| compound | symmetry | system | method | remark | result |
|---|---|---|---|---|---|
| monoclinic HfO2 | #14 | Ni dopant on a Hf site, net spin 2 μB at charge +2 and 1 μB at charge +1 | DD-r²SCAN | the same atoms are lower as another defect; from an extrapolated curve; such values missed their lab check | ΔE_rel at q = +2, initial geometry q = +1 1.14 eV; Huang–Rhys factor in charge state +2, starting from the geometry of charge state +1 35 |
| c-Si | - | N–Au complex (N_Si–Au_Si), charge -1, spin 1/2, about Cs symmetry | PBEsol on HSE06 geometries | - | total gold spin population 0.17 electrons; total nitrogen spin population 0.01 electrons; total silicon spin population 0.82 electrons |
| OH-terminated amorphous SiO2 (4.1 OH nm⁻²) | - | MoCl5 adsorbed on a full inhibitor layer of (dimethylamino)trimethylsilane (bound by SiMe3(NMe2) + H* → SiC3H9* + C2H7N; 2.8 per nm²), less one molecule per cell,, 1.45 nm² cell, gas at 10 Pa | transition-state theory on r²SCAN+rVV10 | not checked against measurements; one patch of a glass that a learned potential made; the slab has a lower form; with estimated vibrations | log10(θ) at adsorption-desorption equilibrium for the intact molecule, 400 °C, reactions ignored -8.6 |
| A15 Zr3Au | - | r2SCAN structure | PBEsol + Boltzmann transport with a constant mean free path | the same calculation in r2SCAN missed its lab check; the mean Hall coefficient's sign depends on the scattering that is assumed | weak-field ordinary Hall coefficient at 295 K 0.767 ×10⁻¹⁰ m³/C |
| HfBr4 adsorbed on amorphous Si3N4 with 4.3 NH2 and 4.3 NH per nm² | - | coverage 0.86 per nm², intact | r²SCAN+rVV10 | not checked against measurements; one small patch, and a learned potential made the glass; the surface is metastable, as it has a lower form; at best metastable, as a reacted form is lower in r2SCAN+rVV10 | adsorption energy (negative if bound) -2.03 eV |
| RuO(Me-amd) adsorbed on Ru(10-11) | - | Me-amd: N,N'-dimethylacetamidinate | rev-vdW-DF2 | - | total net Bader charge summed over the adsorbate atoms -1.23 e; ΔΦ upon adsorption (1 adsorbate per 0.93 nm²) -1.24 eV; highest adsorbate normal-mode frequency (harmonic approximation) 3023 1/cm |
| amorphous HfO2 on amorphous In3GaZn2O8 | - | added Sn atom (bonded to 6 O at 1.99 to 2.13 Å; 3.1 Å into the amorphous In3GaZn2O8 from the interface) at Sn on In's site with added H (charge +2; 4.4 Å into the amorphous In3GaZn2O8 from the interface) in a stack | PBEsol ΔSCF on HSE06 geometries | atoms' shifts narrowly missed their lab check; one small model of the interface | energy of the Sn 3d5/2 core level below the valence band maximum (VBM) of amorphous In3GaZn2O8, calibrated to a single measured line 485.75 eV |
| amorphous In-Ga oxide (In:Ga = 3:1) | - | O atom (of a hydroxyl; neighbours Ga at 1.91 Å (which has 5 O), Ga at 1.95 Å (5 O); H at 0.978 Å; 0.98 Å from the defect) at interstitial H (charge +1; as a hydroxyl; nearest metals Ga at 2.4 Å, In at 2.5 Å, Ga at 2.5 Å, In at 2.6 Å and In at 3.3 Å), 1 eV broadening, energy scale calibrated to ZnO's measured peak | r²SCAN with a full core hole | such values missed their lab check; a learned potential made the glass | O K-edge absorption onset at a cross section of 0.25 Mb 534.24 eV; absorption-weighted mean photon energy ⟨E⟩ at the O K edge from 528 to 548 eV 539.98 eV; position of the 1st of 3 absorption peaks at the O K edge 536.4 eV; energy of the 2nd of 3 maxima in the oxygen K-edge X-ray absorption spectrum 539.5 eV; photon energy at the 3rd of 3 O K-edge absorption maxima 547.1 eV |
| InGaZnO4 (amorphous) | - | Ga atom (neighbours O at 1.88, 1.92, 1.97 and 2.05 Å; H at 1.63 Å; nearest metal Zn at 2.97 Å; 1.63 Å from the defect) at an O vacancy holding one H (charge -1; as H on metal; the missing O was bonded to 2 Ga and 1 Zn; nearest metals In at 2.0 Å, In at 2.1 Å, In at 2.4 Å, Ga at 2.8 Å and Ga at 3.5 Å) | r²SCAN ΔSCF | not checked against measurements; a learned potential made the glass; it may ionize in a larger cell; metals trap two of the electrons, and in HSE06 such forms are almost never as stable as charge +1; without the cell's charged background, about 0.2 eV higher per unit of positive charge | XPS chemical shift ΔEb of the Ga 2p level relative to its mean in the defect-free film -0.46 eV |
| surface step [Al(C2H5)(acac)]_ads → [Al(C2H5)]_ads + [acac]_ads on the Al/Ni-terminated (110) facet of NiAl | - | acac: acetylacetonate | rev-vdW-DF2 | - | stretched Al-O bond length in the TS geometry (bond breaking) 2.70 angstrom; imaginary frequency of the transition state (magnitude, rigid slab) 115 1/cm; net charge on the adsorbate at the saddle point (Bader partitioning) -0.11 e; zero-point vibrational energy correction to the forward reaction barrier -0.05 eV |
| a shorted capacitor of polar (Pca21) Hf0.5Zr0.5O2 (001) between Ti-ended TiN(111) electrodes | - | 8 cation planes thick, ordered alloy, rock-salt TiN strained to fit the film, abrupt single-domain model, polarization counted from cubic fluorite, with 1/2 N added for each outermost cation at its top interface, polarized away from the top interface, at the interface that the polarization points away from | r²SCAN+rVV10 | not checked against measurements; the film became distorted at an interface | maximum protrusion of film oxygen beyond the film's outermost cations 1.64 angstrom |
| Mo(N(CH3)2)4 adsorbed on Mo(110) | - | - | r²SCAN+rVV10//rev-vdW-DF2 | the same calculation in rev-vdW-DF2 missed its lab check; some starts fell apart, so it may be short-lived | adsorption energy E_ads (negative = bound) -4.40 eV; formation energy relative to Mo(s), CH4(g), NH3(g) and H2(g) 5.84 eV |
| hydrolysis of the Ge–Si bond in the SiGe cluster model GeH2(SiH3)-SiH3 by H2O in aqueous solution | - | 3 further explicit waters, in pure water, direct path with no adduct | LC-ωPBE-D3(BJ)/SMD//B3LYP-D4 | this method missed its lab check; in ωB97M-V/SMD it lies below a neighboring minimum, so is no barrier from that side | Gibbs free energy change from the isolated reactants to the second transition state (involving 2 H transfers) at 25 °C 190.1 kJ/mol |
| amorphous 3:1:1 indium-gallium-zinc oxide | - | In atom (neighbours O at 2.06, 2.13, 2.16, 2.19 and 2.22 Å; nearest metal In at 3.22 Å; 2.58 Å from the defect) at an O vacancy holding one H (charge 0; as H on metal; the missing O was bonded to 4 In; nearest metals In at 2.1 Å, In at 2.1 Å, In at 2.6 Å, In at 2.6 Å and In at 2.9 Å) | HSE06 on r²SCAN geometries | a learned potential made the glass; it may ionize in a larger cell; this form is never the stable one in HSE06 | s-like net spin within the atom's PAW radius 0.011 electrons; p spin population ρp inside the atom's PAW sphere 0.010 electrons; d spin density integrated over the atom's PAW sphere 0.006 electrons |
| the reaction AlHCl* → AlH* + Cl* on Co(0001) | - | - | harmonic transition-state theory on optB88-vdW//rev-vdW-DF2 | the same calculation in rev-vdW-DF2 missed its lab check on barriers; the saddle is mainly another motion than the bond's breaking | log10 of the forward rate constant in s⁻¹ at 200 °C 12.1; log10 of the forward rate constant in s⁻¹ at 300 °C 12.1; log10 of the forward rate constant in s⁻¹ at 400 °C 12.1; log10 of the reverse rate coefficient in s⁻¹ per surface site at 300 °C, for unit coverages of the reacting species 10.6 |
| ZnO (hexagonal, P63mc) with 6.25% La occupancy on the Zn site (2.6×10²¹ cm⁻³) | - | periodic array of neutral dopants, at the undoped r2SCAN lattice, no spin-orbit coupling | TASK on r²SCAN geometries | not checked against measurements; the Fermi level is uncertain | Fermi level position with respect to the conduction band edge (EF − Ec) 1.648 eV |
| clean PtSi(010) surface (MnP-type structure) | - | primitive surface cell | PBEsol + SOC + Boltzmann transport | the same calculation in r2SCAN missed its lab check on pure metals | degree of diffuse electron scattering, 1 - p (0 when purely specular) 0.296; direction-averaged (ρ − ρ_bulk)·d per surface of a thick film 8.21 μΩ cm nm; (ρ_film − ρ0)·t/2 for a thick film with two identical surfaces, j ∥ [100] 10.35 μΩ cm nm; (ρ_film − ρ0)·t/2 for a thick film with two identical surfaces, j ∥ [001] 6.04 μΩ cm nm; surface diffuseness 1 − p of the unrelaxed structure (0 = fully specular) 0.301; (ρ − ρ_bulk)·d per surface of a thick film in the fully diffuse limit 27.76 μΩ cm nm |
| reaction Al(CH3CH(CH2)CH3)I* → Al(CH3CH(CH2)CH3)* + I* on Al-terminated θ-CuAl2(001) | - | - | rev-vdW-DF2 | - | stretched Al-I bond length in the TS geometry (bond breaking) 3.60 angstrom; imaginary frequency of the transition state (magnitude, rigid slab) 18 1/cm; zero-point vibrational energy correction to the forward reaction barrier -0.02 eV |
| amorphous In-Ga-Zn oxide (In:Ga:Zn = 2:3:1) | - | O atom (of a hydroxyl; neighbours Ga at 1.91 Å (which has 4 O), Ga at 1.98 Å (5 O), In at 2.50 Å (6 O); H at 0.983 Å; 0.98 Å from the defect) at interstitial H (charge +1; as a hydroxyl; nearest metals Ga at 2.4 Å, Ga at 2.5 Å, Ga at 2.8 Å, Ga at 2.8 Å and In at 3.2 Å) | HSE06 on r²SCAN geometries | such values missed their lab check; a learned potential made the glass; the sign means little, as η is near 1 | ¹⁷O quadrupole coupling constant (C_Q) -5.11 MHz; EFG asymmetry parameter η 0.97 |
| OH-terminated amorphous TiO2 (4.1 OH nm⁻²) | - | reaction O-H* + HfCl4 → O-HfCl3* + HCl at a full inhibitor layer of ethanol (bound by EtOH + OH* → C2H5O* + H2O; 4.1 per nm²), less one molecule per cell,, 1.46 nm² cell | optB88-vdW//r²SCAN+rVV10 | not checked against measurements; from a constrained structure, not a true saddle; one patch of a glass that a learned potential made; the products lie above the transition state | transition-state energy referenced to the reactants at infinite separation -1.21 eV; inhibitor-induced shift in transition-state energy (inhibited minus uninhibited surface, each at its best site) 0.17 eV |
| the gas-phase protolysis MoH2Cp2 + HCOOH → MoH2(HCOO)Cp + CpH | - | - | transition-state theory with Eckart tunneling on PBE0-D3(BJ)//ωB97X-D3(BJ) | the same calculation in ωB97M-V missed its lab check on rates; needs a change of spin, so may be far slower | log10 k_HPL (singlet pathway, T = 100 °C, k in cm³/molecule/s) -33.8; log10 k_HPL (singlet pathway, T = 200 °C, k in cm³/molecule/s) -29.7; log10 k_HPL (singlet pathway, T = 300 °C, k in cm³/molecule/s) -27.0; log10 k_HPL (singlet pathway, T = 400 °C, k in cm³/molecule/s) -25.1 |
| reaction Al(CH3CH(CH2)CH3)3Cl* + Ti(N(CH3)2)2Cl* → Ti(CH3CH(CH2)CH3)(N(CH3)2)2Cl* + Al(CH3CH(CH2)CH3)2Cl* on Al-terminated Al3Ti(110) | - | - | harmonic transition-state theory on r²SCAN+rVV10//rev-vdW-DF2 | the same calculation in rev-vdW-DF2 missed its lab check on barriers; only an estimate, as no saddle converged | log10 of the forward rate constant in site⁻¹ s⁻¹ at 200 °C and unit coverages -5.8; log10 of the forward rate constant in site⁻¹ s⁻¹ at 300 °C and unit coverages -2.9; log10 of the forward rate constant in site⁻¹ s⁻¹ at 400 °C and unit coverages -0.9; log10 of the reverse rate coefficient in s⁻¹ per surface site at 300 °C, for unit coverages of the reacting species -1.2 |
| amorphous Al2O3 surface with F at an areal density of 7.2 atoms/nm² | - | F atom (bonded to W, and to Al of the surface; one of 3 alike) of intact adsorbed WF6, coverage 0.90 per nm² | r²SCAN ΔSCF on r²SCAN+rVV10 geometries | not checked against measurements; one small patch, and a learned potential made the glass; the surface is metastable, as it has a lower form; a bond of the surface opens | F 1s CLS vs. W-bonded F in gas-phase WF6 -0.73 eV; initial-state contribution to the F 1s core-level shift relative to F bonded to W in gas-phase WF6 0.10 eV; F 1s final-state shift (screening part only) vs. W-bonded F in WF6(g) -0.83 eV |
| single vanadium adatom on suspended monolayer GaSe without defects | - | - | HSE06+rVV10 on r²SCAN+rVV10 geometries | not checked against measurements; a trap on the path costs more to leave; the highest hop lies on one face, not in the crossing | cross-layer diffusion barrier starting at the landing site 0.04 eV |